We ran rev-vdW-DF2 on r²SCAN+rVV10 geometries on the reaction Si-CH3 + H2 → Si-H + CH4 of one molecule with one Si-CH3 bond in low-k organosilicate glass (SiCOH) with a 2:3 CH3:Si ratio (Si₂₇C₁₈O₄₅H₅₄ supercell) (attack at the Si of one SiO3C1 unit, 1.83 Å bond taken as typical, leaving C attached to 3 H and 1 Si at 109°, 110° and 113° to this bond) (remark: not checked against measurements; the glass is a bond-switching model) and found that its relative energy ΔE of the reactant complex (free gas + empty glass = 0) is -0.12 eV.
When the 4H polytype of BaCeO₃ (vanishing stress tensor) is calculated with r²SCAN+rVV10 (remark: not checked against measurements; the 4H hexagonal cell's phonons weren't tested), the E_rel (perovskite reference) is 698.8 meV per formula unit.
We ran HISS + transition-state theory with a kT/h prefactor on a Si dangling bond (backed by two Si and one Ge, a centre of the Pb family) near the interface of SiO2 on Si0.75Ge0.25(001) strained to Si (0.9 Å into the Si0.75Ge0.25 from interface 1, total charge 0, reaction: Si-H + H2O → Si-OH + H2) (remark: one path at one site in one model; an end point may not be fully relaxed; not checked against measurements) and found that its log10(k_rev/s⁻¹) with zero-point energy correction at 125 °C is -11.7 and its log10(k_rev/s⁻¹) with zero-point energy correction at 400 °C is -1.4.
When boron at the (112̄4)[11̄00] symmetric tilt grain boundary in hcp ruthenium (one solute per 0.65 nm² of boundary area) is calculated with RPBE (remark: only its sign in r2SCAN was checked against measurements), the Rice-Wang strengthening energy per solute atom (positive = strengthening, negative = embrittling), solute left at its as-cleaved site is 0.41 eV.
We ran hybrid DFT (HSE06) on the Ba_Ge defect in diamond-cubic Ge (Fd3̄m) (remark: an unsure finite-size correction; not converged with the cell's size; spin-orbit coupling matters here, and is left out; a charge may not be stable; this method missed its lab check) and found that its acceptor ionization energy (1-/0) is 0.36 eV and its charge-state transition level (1-/0) under the CBM is 0.40 eV.
We ran rev-vdW-DF2 on the reaction chain-C6* → CCCC* + C2* on Ru/Si-terminated CsCl-type RuSi(110) (chain-C6: a chain of bare carbon atoms) (remark: not checked against measurements; the surface itself rearranges) and found that its ΔrE for separately adsorbed species is 0.89 eV.
We ran r²SCAN+rVV10 on monoclinic HfO₂, space group P21/c, doped with gadolinium (6.25% of cation sites) and containing 1.56% compensating oxygen vacancies (in-plane lattice fixed to the polar phase's (111) plane at +1% biaxial strain, most stable orientation of this phase, one Hf₃₀Gd₂O₆₃ special quasirandom structure) (remark: the monoclinic phase is strongly distorted) and found that its Q_Bader(Gd), mean is 2.22 e, its Q_Bader(Hf), mean is 2.73 e and its Q_Bader(O), mean is -1.37 e.
We ran optB88-vdW//rev-vdW-DF2 on *AlH(CH₃)₂F → *Al(CH₃)₂F + *H on the Al/Ir-terminated IrAl(110) facet (remark: this method puts whole depositions too far uphill; a bond is so stretched that an adsorbate may be little more than its pieces) and found that its ΔrE for separately adsorbed species is -0.09 eV.
We ran LAK on r²SCAN geometries on an In atom (neighbours O at 2.07, 2.07, 2.12, 2.20 and 2.26 Å; nearest metal Zn at 2.78 Å; 2.59 Å from the defect) at an O vacancy (charge +1; the missing O was bonded to 2 In, 1 Ga and 1 Zn; nearest metals Ga at 2.1 Å, In at 2.1 Å, Zn at 2.6 Å, In at 2.6 Å and Zn at 3.5 Å) in amorphous InGaZnO4 of low density (4.75 g/cm³) (remark: a learned potential made the glass; this form is never the stable one in HSE06) and found that its spin-up minus spin-down s-electron count in the atomic PAW sphere is 0.003 electrons, its p-projected spin density integrated over the atomic PAW sphere is 0.000 electrons and its d contribution to the atomic spin moment inside the PAW sphere is 0.001 electrons.
We ran r²SCAN+rVV10//rev-vdW-DF2 on a trigonal Ni₂Al₃(101̄2) slab (P3̄m1) (outer planes as cut: AlNi/Al/AlNi/AlNi at depths of 0.0/0.7/1.5/2.0 Å, axes: 4.0 × 4.0 × 4.9 Å) (remark: not checked against measurements) and found that its surface energy per unit area is 2.6 J/m².
When the initial uptake of trimethylaluminium after the inhibitor acetic acid (100 Pa; a full layer wherever it stays) on Cu(111) (clean) vs. a-SiO₂ (4.1 OH nm⁻²) (at 10 Pa precursor) is calculated with transition-state theory on r²SCAN+rVV10 (no better than guessing on published processes) (remark: this method missed its lab check on sticking probabilities; first steps on ideal surfaces, not a film's selectivity; one patch of a glass that a learned potential made; the limits are for a further step that takes 1 s or no time; the slab has a lower form; this approach missed its lab check on selectivity; uptake on Cu(111) is rough; uptake on SiO2 may be too low), the lower limit of log10 of the uptake-rate ratio Cu(111)/SiO₂ at 150 °C is -3.1 and the upper limit of log10 of the uptake rate on Cu(111) over that on SiO₂ at 150 °C is 0.4.
We ran DFT (PBEsol) on polar orthorhombic (Pca21) ZrO2 with Ga on 3.12% of the cation sites and F on 1.56% of the anion sites (stress-free, one quasi-random Zr31GaO63F cell) (remark: not checked against measurements) and found that its orientationally averaged ε∞ is 5.46.